DFT results

- orthorhombic Mn5 Si1 (space group Cmmm), at a pressure of 8 GPa: PET-OMat-S (machine-learned potential) softest optical mode frequency at q = 0 (negative if unstable) 157.9 cm-1